{"formula": "a-SiO2 slab with 4.1 surface OH per nm²", "case": "inhibitor layer of trimethoxy(phenyl)silane (bound by SiPh(OMe)3 + H* → SiC8H11O2* + CH4O), 1.45 nm² surface unit cell, packing density 0.7 molecules/nm²", "xc": "r2SCAN+rVV10", "remark": "one patch of a glass that a learned potential made; the slab has a lower form; this layer may not form", "highest occupied level of the slab relative to vacuum [eV]": -6.70, "lowest unoccupied eigenvalue of the slab, aligned to the vacuum level [eV]": -1.63}
{"formula": "Si(100)-2×1 with the dangling bond of every dimer atom saturated by one H", "case": "etch step (*Si)2(*SiH)SnH + F2(g) → (*Si)(*SiH)SnHF + *SiF (F2 breaking the Sn-Si back bond; Sn in place of the reacting Si atom), 1.18 nm² supercell", "xc": "r2SCAN+rVV10", "remark": "its k-points omit Γ, so the gap may be too wide", "highest occupied level of the slab relative to the vacuum level before reaction [eV]": -5.16, "lowest unoccupied level of the slab relative to the vacuum level before reaction [eV]": -3.50, "vacuum-referenced energy of the slab's highest occupied state after reaction and desorption of any volatile product [eV]": -5.52, "E_LUMO of the reacted slab (E_vac = 0, any gas product removed) [eV]": -3.68}